| compound | symmetry | case | method | remark | result |
|---|---|---|---|---|---|
| AlSb (F-43m) with 6.25% of the Al atoms replaced by Cd (1.1×10²¹ cm⁻³) | - | periodically arranged neutral dopants, cell fixed to the undoped r2SCAN+rVV10 one | DFT-r2SCAN | not checked against measurements | mean linear strain ε_lin if the fixed-cell constraint were released 0.263 %; fractional lattice constant change divided by dopant number density 2.46 Å^3; theoretical lattice-strain component of ΔEg upon doping 0.011 eV |
| the fourth transition state in the aqueous cleavage of the Ge-N bond of GeF3-NH2 (a cluster model of the oxidised surface of a nitride of Ge) by HF | - | 3 further explicit waters, etchant at 1 mol/L, associative path; at this point: Ge-N breaks and 3 H transfers | B3LYP-D4/C-PCM | - | Ge-N bond distance (bond to the leaving group) 2.892 Å; imaginary-mode frequency νi (magnitude) 147 cm-1 |
| reaction Rh(C2H4)2(Cp)* → Rh(cyclo[CCHCHCHCH])(C2H4)2* + H* on Rh(211) precovered with 1.7 (Cp) per nm² | - | A = 1.78 nm² | r2SCAN+rVV10//rev-vdW-DF2 | the same calculation in rev-vdW-DF2 missed its lab check on clean surfaces' barriers; the layer rearranges into a higher form than its reference, and a lower one may exist; an adsorbate's ring lies on the surface, and has nearly left its metal; an adsorbed state may be short-lived; the search may have missed a lower arrangement of the layer; the slab's lower magnetic state isn't used | intrinsic activation energy of the surface step, from the adsorbed reactant 0.77 eV |
| shorted capacitor with a tetragonal BaTiO3 (001) ferroelectric layer (P4mm) on SrRuO3(001) with SrO termination and under Pt(001) | - | 17 cation planes, TiO2-terminated, cubic perovskite SrRuO3 and fcc Pt electrodes strained to the film, abrupt single-domain model, P down, planes numbered from the top interface | r2SCAN+rVV10 | not checked against measurements | N(EF) in cation plane 13 0.00040 per eV per cation; N(EF) in cation plane 14 3e-05 per eV per cation; N(EF) in cation plane 15 0.0049 per eV per cation; N(EF) in cation plane 16 0.0011 per eV per cation; N(EF) in cation plane 17 0.067 per eV per cation |
| amorphous In-Zn oxide (In:Zn = 1:2) | - | O atom (bonded to 2 In and 2 Zn; 3.30 Å from the defect) at an O vacancy (charge +2; the missing O was bonded to 1 In and 3 Zn; nearest metals Zn at 2.0 Å, Zn at 2.1 Å, Zn at 2.5 Å, In at 2.8 Å and In at 2.9 Å) | HSE06 on r2SCAN geometries | such values missed their lab check; a learned potential made the glass; includes a lasting rearrangement of the glass | ¹⁷O quadrupole coupling C_Q (eQV_zz/h) -4.21 MHz |
| C interstitial near the amorphous HfO2/amorphous In3GaZn2O8 interface | - | 0.9 Å into the amorphous In3GaZn2O8 from interface 2, bonded to 3 O at charge +4, bonded to 1 In + 2 O at charge +2, Fermi level at the VBM of amorphous In3GaZn2O8, against graphite | DFT-HSE06 | one site in one model; not converged with the cell's size; not checked against measurements | defect formation energy E_f for q = +2 -2.21 eV |
| H diffusion along the Σ17 (530)[001] symmetric tilt grain boundary in bcc Mo | - | - | DFT-PBEsol | the same calculation in r2SCAN missed its lab check | activation energy for diffusion along [001] (including any defect formation energy) 0.38 eV; activation energy for diffusion along [3-50] (including any defect formation energy) 0.75 eV; activation energy difference relative to bulk diffusion, along the easiest direction 0.21 eV; Qgb − Qv + E_seg (minimum over directions, E_seg < 0 for segregation) -0.64 eV |
| (Mg, Sn)-codoped w-GaN with Mg on 8.33% and Sn on 8.33% of cation sites | - | stress-free, one Ga40Mg4Sn4N48 SQS, most favourable unconstrained ferroelectric reversal path identified in a cell of 48 f.u. | DFT-PBEsol | not checked against measurements | barrier height for polarization switching 104.3 meV per formula unit |
| Ta4N5 | I4/m, No. 87 | vanadium interstitial | optB86b-vdW on r2SCAN geometries | not checked against measurements | dissolution energy of V, referenced to bulk V 0.09 eV |
| Si2N2O | Cmc2_1, No. 36 | Co(Si) center, charge +1, spin 3, about C1 symmetry, nucleus: Co with 1 O at 1.74 Å and 3 N at 1.80 to 1.91 Å, part of the defect and with the most spin | DFT-HSE06 | not checked against measurements | quadrupolar coupling constant CQ of ⁵⁹Co 85.9 MHz; η_EFG 0.69 |
| Ga–O scission by HCl(aq) in a cluster model of In, Ga, Zn or Sn oxide such as IGZO or ITO (Ga(OH)2(H2O)–OZn(OH)(H2O)2) | - | explicit solvation by 3 extra waters, 1 molar etchant in preassociated form, bond from metal to entering group formed first | r2SCAN-D4/SMD//B3LYP-D4 | this method missed its lab check; the change with temperature is unreliable; the metal has fewer neighbors than in many solids, so may react far more easily than its film; the metal may hold too few waters; ωB97M-V's barriers on metals are below measured ones; forms with a further bridge, which can be much lower, were left out | decadic logarithm of the Eyring–Polanyi rate per bond in s⁻¹ at 80 °C with the pre-formed etchant complex at 1 mol dm⁻³ 5.7 |
| monoclinic HfO2 | - | Ni(i) center, M_tot = 1 μ_B at q = +3, M_tot = 0 μ_B at q = +2 | HISS | such values missed their lab check | classical (Franck-Condon) emission energy for radiative electron capture at charge +3 4.81 eV |
| NbSi2 | P6_222, No. 180 | unsupported nanowire of diameter 0.48 nm with its axis along [0001], made, longitudinal transport at 300 K, one 8-atom Nb3Si5 unit per period | DFT-r2SCAN | not checked against measurements; partly reconstructed from the ideal cut; another spin state competes | ballistic Landauer conductance at μ − EF = -0.2 eV 0.959 G₀; ballistic Landauer conductance at μ − EF = -0.1 eV 0.999 G₀; ballistic Landauer conductance at μ − EF = +0.1 eV 1.31 G₀; ballistic Landauer conductance at μ − EF = +0.2 eV 2.76 G₀ |
| rutile GeO2 (P42/mnm) with F on 1.04% of the O sites (7.5×10²⁰ cm⁻³) | - | periodic array of neutral dopants, at the undoped r2SCAN lattice, no spin-orbit coupling | LAK on r2SCAN geometries | the same calculation in HSE06 missed its lab check | EF relative to the VB edge 3.689 eV; doping-induced increase in optical bandgap 0.970 eV; electron effective mass from the plasma frequency 0.417 m_0; bare plasma energy 1.57 eV |
| Al8SbAs7 | F-43m | bromine-on-arsenic substitution, ordered alloy, 24g site, 4 Al nearest neighbours at a mean 2.47 Å, under the growth conditions most favourable to the defect, Δμ_Br = -1.67 eV, Δμ_As = -1.25 eV | r2SCAN with HSE06 band edges | not checked against measurements | formation energy (charge +2, Fermi level at VBM) 0.04 eV; formation energy (charge +1, Fermi level at VBM) 1.47 eV; formation energy (charge 0, Fermi level at VBM) 2.37 eV; formation energy (charge -1, Fermi level at VBM) 4.39 eV; formation energy (charge -2, Fermi level at VBM) 6.45 eV; formation energy ΔEf with the Fermi level at the center of the bandgap 1.69 eV |
| ZrSSe (S-Zr-Se upward) on SnSe2, AbC AcB stacked heterobilayer | - | stacking listed bottom to top, anions in uppercase, layers strained to a common in-plane lattice constant | r2SCAN+rVV10 | not checked against measurements | top of the valence band at 0.24 of the distance from Γ to M referred to the vacuum level above -6.333 eV; fraction of the VBM probability density in layer 1 from the bottom 99 %; fraction of the VBM probability density in layer 2 from the bottom 1 %; CBM energy at the M point referenced to the top-surface vacuum level -5.334 eV; CBM weight on layer 1 from the bottom 64 %; CBM weight on layer 2 from the bottom 36 % |